We ran PET-OMat-S (machine-learned potential) on Zn incorporated on the Hg sublattice in HgGeSe (P3m1) (substitution level 1/9) and found that its ΔE_sub is 0.3 eV.

We ran PBEsol on the Pb4SnTe5(100) surface (I4/mmm) (d_slab = 9.1 Å) and found that its theoretical E_g^dir is 0.624 eV. In experiments on Pb0.8Sn0.2Te (alloy, Fm-3m), the band gap is 0.21 eV (300 K, p-type, near-surface region, from extrapolation of capacitance curve, electrolyte capacitance-voltage).

We ran r²SCAN on MnCo2Pb (Fm-3m) and found that its theoretical band gap E_g is 0.0 eV.

We ran r²SCAN on the Ti5Au2Al(100) surface (I4/mmm) (d_slab = 10.0 Å) and found that its D(E) averaged from about 0.2 eV below to about 0.2 eV above E_F is 1.105 states/eV per atom.

We ran PET-MAD-S 1.6 (machine-learned potential) on the CrB-type ScGa(100) surface (d_slab = 11.9 Å) and found that its specific surface energy is 1.7 J/m².

When the Cu3Si2(10-11) surface (R-3m) (d_slab = 9.3 Å) is calculated with AM05, the D(E) averaged from about 0.2 eV below to about 0.2 eV above E_F is 0.313 states/eV per atom.

When Cd incorporated on the Bi sublattice (site 1 of 2) in Bi3InTe6 (Cmc21) (substitution level 1/12) is calculated with r²SCAN, the a-axis lattice constant is 12.50 Å, the b-axis length is 15.88 Å, the c lattice constant is 7.365 Å, the average distance from the dopant site to its 7 nearest neighbors is 3.193 Å and the relative change in volume per atom is -0.054 %.

When Ba2Au5SbAs2 (P-4m2) is calculated with r²SCAN, the E_form is -0.5 eV/atom.